crystal; case; method; remark; result
amorphous 3:2:1 indium-gallium-zinc oxide; "In atom (neighbours O at 2.13, 2.13, 2.14, 2.16, 2.17 and 2.35 Å; nearest metal Ga at 2.98 Å; 2.5 Å from the defect) at interstitial H (charge +1; as a hydroxyl; nearest metals In at 2.5 Å, In at 2.5 Å, In at 2.6 Å, In at 3.1 Å and Ga at 3.3 Å)"; LAK ΔSCF on r2SCAN geometries; "not checked against measurements; a learned potential made the glass; without the cell's charged background, about 0.2 eV higher per unit of positive charge"; core-level In 3d binding-energy shift (relative to its element's mean in the defect-free film) 0.02 eV
amorphous HfO2 on amorphous InGa3Zn2O8; "In atom (bonded to 6 O at 2.04 to 2.38 Å; 1.5 Å from the defect's centre; 2.3 Å into the amorphous InGa3Zn2O8 from the interface) at a Ga vacancy with added 2 H (charge +2; spin moment 1 μB; 2.3 Å into the amorphous InGa3Zn2O8 from the interface) in a stack"; HSE06 ΔSCF; "atoms' shifts narrowly missed their lab check; one small model of the interface; the mean of any spin-split line; includes a wider rearrangement of the stack; an unsure alignment; atoms move off their sites; the passivant doesn't stay bonded at the defect"; core-level In 3d binding-energy shift (relative to the same atom without the defect) 0.21 eV
amorphous In-Ga oxide (In:Ga = 2:1); "In atom (neighbours O at 2.03, 2.04, 2.08, 2.25 and 2.27 Å; nearest metal In at 3.14 Å; 2.27 Å from the defect) at an O vacancy (charge +2; the missing O was bonded to 4 In; nearest metals In at 2.3 Å, In at 2.3 Å, In at 2.5 Å, In at 2.7 Å and Ga at 3.8 Å)"; HSE06 ΔSCF on r2SCAN geometries; "not checked against measurements; a learned potential made the glass; without the cell's charged background, about 0.2 eV higher per unit of positive charge"; core-level In 3d binding-energy shift (relative to its element's mean in the defect-free film) 0.28 eV
amorphous 2:1:1 indium-gallium-zinc oxide; "In atom (with a share of the trapped electrons; neighbours O at 2.11, 2.16, 2.27 and 2.48 Å; nearest metal In at 2.82 Å; 3.01 Å from the defect) at an O vacancy (charge 0; the missing O was bonded to 2 In, 1 Ga and 1 Zn; nearest metals Ga at 2.2 Å, Zn at 2.2 Å, In at 2.3 Å, In at 2.6 Å and In at 3.0 Å)"; r2SCAN ΔSCF; "not checked against measurements; a learned potential made the glass; includes a lasting rearrangement of the glass"; core-level In 3d binding-energy shift (relative to its element's mean in the defect-free film) -0.49 eV
amorphous 2:1:2 indium-gallium-zinc oxide; "In atom (with a share of the trapped electrons; neighbours O at 2.11, 2.18 and 2.25 Å; nearest metal In at 2.89 Å; 4.06 Å from the defect) at interstitial H (charge -1; as a hydroxyl; nearest metals Zn at 2.4 Å, In at 2.5 Å, Zn at 2.7 Å, In at 2.9 Å and In at 3.0 Å)"; LAK ΔSCF on r2SCAN geometries; "not checked against measurements; a learned potential made the glass; it may ionize in a larger cell; metals trap two of the electrons, and in HSE06 such forms are almost never as stable as charge +1; without the cell's charged background, about 0.2 eV higher per unit of positive charge"; core-level In 3d binding-energy shift (relative to its element's mean in the defect-free film) -0.51 eV
amorphous 1:4:1 indium-gallium-zinc oxide; "In atom (with a share of the trapped electrons; neighbours O at 2.09, 2.14, 2.31 and 2.47 Å; nearest metal Ga at 2.91 Å; 2.96 Å from the defect) at interstitial H (charge -1; as a hydroxyl; nearest metals Ga at 2.4 Å, In at 2.4 Å, Ga at 2.5 Å, Zn at 2.6 Å and Ga at 2.7 Å)"; r2SCAN ΔSCF; "not checked against measurements; a learned potential made the glass; metals trap two of the electrons, and in HSE06 such forms are almost never as stable as charge +1; without the cell's charged background, about 0.2 eV higher per unit of positive charge"; core-level In 3d binding-energy shift (relative to its element's mean in the defect-free film) -0.33 eV
amorphous In-Ga-Zn oxide (In:Ga:Zn = 3:1:1); "In atom (neighbours O at 2.07, 2.07, 2.11, 2.19 and 2.22 Å; nearest metal Zn at 3.06 Å; 2.64 Å from the defect) at interstitial H (charge +1; as a hydroxyl; nearest metals In at 2.6 Å, Ga at 2.7 Å, In at 2.7 Å, In at 2.8 Å and In at 2.8 Å)"; r2SCAN ΔSCF; "not checked against measurements; a learned potential made the glass; without the cell's charged background, about 0.2 eV higher per unit of positive charge"; core-level In 3d binding-energy shift (relative to its element's mean in the defect-free film) 0.11 eV
amorphous InGaO_x (In/Ga = 1/1); "In atom (with a share of the trapped electrons; neighbours O at 2.07, 2.18, 2.28 and 2.38 Å; nearest metal Ga at 2.72 Å; 1.48 Å from the defect) at an O vacancy holding one H (charge -1; as H on metal; the missing O was bonded to 1 In and 3 Ga; nearest metals In at 1.5 Å, Ga at 1.7 Å, Ga at 2.1 Å, Ga at 2.7 Å and Ga at 3.0 Å)"; HSE06 ΔSCF on r2SCAN geometries; "not checked against measurements; a learned potential made the glass; metals trap two of the electrons, and in HSE06 such forms are almost never as stable as charge +1; includes a lasting rearrangement of the glass; without the cell's charged background, about 0.2 eV higher per unit of positive charge"; core-level In 3d binding-energy shift (relative to its element's mean in the defect-free film) -0.67 eV
amorphous In-Zn oxide (In:Zn = 2:1); "In atom (neighbours O at 2.16, 2.23, 2.24, 2.27 and 2.29 Å; H at 1.86 Å; nearest metal Zn at 3.16 Å; 1.86 Å from the defect) at an O vacancy holding one H (charge +1; as H on metal; the missing O was bonded to 2 In and 2 Zn; nearest metals Zn at 2.2 Å, Zn at 2.3 Å, In at 2.3 Å, In at 2.6 Å and In at 3.0 Å)"; r2SCAN ΔSCF; "not checked against measurements; a learned potential made the glass; without the cell's charged background, about 0.2 eV higher per unit of positive charge"; core-level In 3d binding-energy shift (relative to its element's mean in the defect-free film) -0.08 eV
amorphous InGaO_x (In/Ga = 3/1); "In atom (neighbours O at 1.99, 2.01, 2.08 and 2.13 Å; nearest metal Ga at 3.14 Å; 2.59 Å from the defect) at interstitial H (charge +1; as a hydroxyl; nearest metals Ga at 2.5 Å, In at 2.6 Å, In at 2.9 Å, In at 3.0 Å and In at 3.1 Å)"; r2SCAN ΔSCF; "not checked against measurements; a learned potential made the glass; without the cell's charged background, about 0.2 eV higher per unit of positive charge"; core-level In 3d binding-energy shift (relative to its element's mean in the defect-free film) 0.75 eV
amorphous InGaO_x (In/Ga = 1/2); "In atom (with a share of the trapped electrons; neighbours O at 2.06, 2.28, 2.43 and 2.48 Å; nearest metal Ga at 2.70 Å; 1.53 Å from the defect) at an O vacancy (charge 0; the missing O was bonded to 1 In and 2 Ga; nearest metals Ga at 1.5 Å, In at 1.5 Å, Ga at 2.5 Å, Ga at 3.3 Å and In at 3.4 Å)"; LAK ΔSCF on r2SCAN geometries; "not checked against measurements; a learned potential made the glass"; core-level In 3d binding-energy shift (relative to its element's mean in the defect-free film) -0.13 eV
amorphous In-Zn oxide (In:Zn = 1:1); "In atom (neighbours O at 2.06, 2.11, 2.14, 2.26 and 2.38 Å; nearest metal In at 3.37 Å; 3.55 Å from the defect) at an O vacancy (charge +2; the missing O was bonded to 4 In; nearest metals In at 2.3 Å, In at 2.5 Å, In at 2.7 Å, In at 2.8 Å and Zn at 3.1 Å)"; r2SCAN ΔSCF; "not checked against measurements; a learned potential made the glass; includes a lasting rearrangement of the glass; without the cell's charged background, about 0.2 eV higher per unit of positive charge"; core-level In 3d binding-energy shift (relative to its element's mean in the defect-free film) 0.51 eV
amorphous InZnO_x (In/Zn = 1/2); "metal with a share of the trapped electrons at an O vacancy holding one H (charge -1; with two electrons trapped on metals)"; HSE06 ΔSCF on r2SCAN geometries; "not checked against measurements; a learned potential made the glass; without the cell's charged background, about 0.2 eV higher per unit of positive charge; most sites may ionize in a larger cell; some sites include a lasting rearrangement of the glass; most sites are probably less stable than at charge +1"; "core-level In 3d binding-energy shift (relative to its element's mean in the defect-free film, mean over 21 sites where that is In) -0.53 eV; core-level In 3d binding-energy shift (relative to its element's mean in the defect-free film, lowest of 21 sites where that is In) -0.89 eV; core-level In 3d binding-energy shift (relative to its element's mean in the defect-free film, highest of 21 sites where that is In) -0.03 eV; core-level In 3d binding-energy shift (relative to its element's mean in the defect-free film, mean over the 6 sites where it's bonded to 3 O) -0.49 eV; core-level In 3d binding-energy shift (relative to its element's mean in the defect-free film, mean over the 10 sites where it's bonded to 4 O) -0.60 eV; core-level Zn 2p binding-energy shift (relative to its element's mean in the defect-free film, mean over 19 sites where that is Zn) -0.07 eV"
amorphous InZnO_x (In/Zn = 1/5); "In atom (neighbours O at 2.03, 2.05, 2.05 and 2.10 Å; nearest metal Zn at 2.95 Å), defect-free, quenched sample 6"; r2SCAN ΔSCF; "not checked against measurements; a learned potential made the glass"; core-level In 3d binding-energy shift (relative to its element's mean in the defect-free film) 0.36 eV
amorphous In-Ga-Zn oxide (In:Ga:Zn = 5:1:6); "In atom (with a share of the trapped electrons; neighbours O at 2.16, 2.23 and 2.29 Å; nearest metal Zn at 2.89 Å; 2.73 Å from the defect) at interstitial H (charge -1; as a hydroxyl; nearest metals Zn at 2.5 Å, Zn at 2.6 Å, Ga at 2.7 Å, In at 2.7 Å and In at 2.8 Å)"; HSE06 ΔSCF on r2SCAN geometries; "not checked against measurements; a learned potential made the glass; it may ionize in a larger cell; metals trap two of the electrons, and in HSE06 such forms are almost never as stable as charge +1; includes a lasting rearrangement of the glass; without the cell's charged background, about 0.2 eV higher per unit of positive charge"; core-level In 3d binding-energy shift (relative to its element's mean in the defect-free film) -0.27 eV
amorphous In-Ga oxide (In:Ga = 1:5); "In atom (neighbours O at 2.05, 2.11, 2.11, 2.11 and 2.25 Å; nearest metal Ga at 2.97 Å; 2.6 Å from the defect) at interstitial H (charge +1; as a hydroxyl; nearest metals Ga at 2.5 Å, In at 2.6 Å, Ga at 2.6 Å, In at 2.6 Å and Ga at 2.7 Å)"; HSE06 ΔSCF on r2SCAN geometries; "not checked against measurements; a learned potential made the glass; without the cell's charged background, about 0.2 eV higher per unit of positive charge"; core-level In 3d binding-energy shift (relative to its element's mean in the defect-free film) -0.16 eV
amorphous 4:1:1 indium-gallium-zinc oxide; "In atom (with a share of the trapped electrons; neighbours O at 2.08, 2.09, 2.15 and 2.22 Å; nearest metal In at 3.08 Å; 2.03 Å from the defect) at an O vacancy (charge 0; the missing O was bonded to 4 In; nearest metals In at 1.8 Å, In at 2.0 Å, In at 2.4 Å, In at 2.7 Å and In at 3.6 Å)"; LAK ΔSCF on r2SCAN geometries; "not checked against measurements; a learned potential made the glass; it may ionize in a larger cell"; core-level In 3d binding-energy shift (relative to its element's mean in the defect-free film) -0.31 eV
amorphous 10:1:1 indium-gallium-zinc oxide; "In atom (with a share of the trapped electrons; neighbours O at 2.13, 2.14, 2.15 and 2.33 Å; nearest metal In at 2.74 Å; 4.39 Å from the defect) at interstitial H (charge -1; as a hydroxyl; nearest metals Ga at 2.4 Å, In at 2.6 Å, In at 2.7 Å, In at 2.7 Å and In at 3.2 Å)"; HSE06 ΔSCF on r2SCAN geometries; "not checked against measurements; a learned potential made the glass; metals trap two of the electrons, and in HSE06 such forms are almost never as stable as charge +1; includes a lasting rearrangement of the glass; without the cell's charged background, about 0.2 eV higher per unit of positive charge"; core-level In 3d binding-energy shift (relative to its element's mean in the defect-free film) -0.33 eV
glassy In2O3; nearest metal to an H on metal at interstitial H (charge -1); r2SCAN ΔSCF; "not checked against measurements; a learned potential made the glass; without the cell's charged background, about 0.2 eV higher per unit of positive charge; some sites aren't minima in HSE06; some sites include a lasting rearrangement of the glass; most sites probably have a lower form"; "core-level In 3d binding-energy shift (relative to its element's mean in the defect-free film, mean over 28 sites where that is In) -0.14 eV; core-level In 3d binding-energy shift (relative to its element's mean in the defect-free film, lowest of 28 sites where that is In) -0.51 eV; core-level In 3d binding-energy shift (relative to its element's mean in the defect-free film, highest of 28 sites where that is In) 0.30 eV; core-level In 3d binding-energy shift (relative to its element's mean in the defect-free film, mean over the 8 sites where it's bonded to 4 O and 1 H) -0.09 eV; core-level In 3d binding-energy shift (relative to its element's mean in the defect-free film, mean over the 16 sites where it's bonded to 5 O and 1 H) -0.21 eV; core-level In 3d binding-energy shift (relative to its element's mean in the defect-free film, mean over the 3 sites where it's bonded to 6 O and 1 H) 0.04 eV"
amorphous InZnO_x (In/Zn = 5/1); "In atom (with a share of the trapped electrons; neighbours O at 2.06, 2.15, 2.18 and 2.27 Å; nearest metal In at 2.82 Å; 2.25 Å from the defect) at an O vacancy holding one H (charge -1; as H on metal; the missing O was bonded to 3 In; nearest metals In at 1.7 Å, In at 2.0 Å, In at 2.3 Å, In at 2.9 Å and Zn at 3.4 Å)"; HSE06 ΔSCF on r2SCAN geometries; "not checked against measurements; a learned potential made the glass; the structure isn't a minimum in HSE06; it may ionize in a larger cell; metals trap two of the electrons, and in HSE06 such forms are almost never as stable as charge +1; without the cell's charged background, about 0.2 eV higher per unit of positive charge"; core-level In 3d binding-energy shift (relative to its element's mean in the defect-free film) -0.47 eV
amorphous InZnO_x (In/Zn = 1/3); "In atom (with a share of the trapped electrons; neighbours O at 2.20, 2.25, 2.26, 2.27 and 2.38 Å; nearest metal Zn at 2.72 Å; 2.13 Å from the defect) at an O vacancy with one H 3.5 Å away (charge -1; as H on metal; the missing O was bonded to 1 In and 3 Zn; the metals nearest to the vacant site are Zn at 1.5 Å, Zn at 2.0 Å, Zn at 2.1 Å, In at 2.1 Å and In at 3.5 Å)"; LAK ΔSCF on r2SCAN geometries; "not checked against measurements; a learned potential made the glass; it may ionize in a larger cell; metals trap two of the electrons, and in HSE06 such forms are almost never as stable as charge +1; without the cell's charged background, about 0.2 eV higher per unit of positive charge"; core-level In 3d binding-energy shift (relative to its element's mean in the defect-free film) -0.36 eV
amorphous 1:2:1 indium-gallium-zinc oxide; "In atom (with a share of the trapped electrons; neighbours O at 2.07, 2.16 and 2.23 Å; nearest metal Ga at 2.64 Å; 1.25 Å from the defect) at an O vacancy (charge 0; the missing O was bonded to 1 In, 1 Ga and 1 Zn; nearest metals In at 1.3 Å, Ga at 1.7 Å, Zn at 3.2 Å, In at 3.4 Å and Zn at 3.5 Å)"; r2SCAN ΔSCF; "not checked against measurements; a learned potential made the glass; includes a lasting rearrangement of the glass"; core-level In 3d binding-energy shift (relative to its element's mean in the defect-free film) 0.23 eV
amorphous 1:3:2 indium-gallium-zinc oxide; "In atom (with a share of the trapped electrons; neighbours O at 2.23, 2.24, 2.25, 2.25 and 2.46 Å; nearest metal Ga at 2.57 Å; 3.62 Å from the defect) at interstitial H (charge -1; as a hydroxyl; nearest metals Ga at 2.3 Å, Zn at 2.4 Å, Zn at 2.7 Å, In at 2.8 Å and Ga at 2.8 Å)"; HSE06 ΔSCF on r2SCAN geometries; "not checked against measurements; a learned potential made the glass; metals trap two of the electrons, and in HSE06 such forms are almost never as stable as charge +1; includes a lasting rearrangement of the glass; without the cell's charged background, about 0.2 eV higher per unit of positive charge"; core-level In 3d binding-energy shift (relative to its element's mean in the defect-free film) -0.04 eV
low-density a-InGaZnO4 (ρ = 4.75 g/cm³); nearest metal to an H on metal at an O vacancy holding two H (charge 0); r2SCAN ΔSCF; "not checked against measurements; a learned potential made the glass; some sites include a lasting rearrangement of the glass"; "core-level In 3d binding-energy shift (relative to its element's mean in the defect-free film, highest of 6 sites where that is In) 0.31 eV; scatter (1σ) of the core-level In 3d binding-energy shift (over 6 sites where that is In) 0.16 eV; core-level Zn 2p binding-energy shift (relative to its element's mean in the defect-free film, mean over 6 sites where that is Zn) 0.08 eV; core-level Zn 2p binding-energy shift (relative to its element's mean in the defect-free film, lowest of 6 sites where that is Zn) -0.50 eV; core-level Zn 2p binding-energy shift (relative to its element's mean in the defect-free film, highest of 6 sites where that is Zn) 0.41 eV; scatter (1σ) of the core-level Zn 2p binding-energy shift (over 6 sites where that is Zn) 0.35 eV"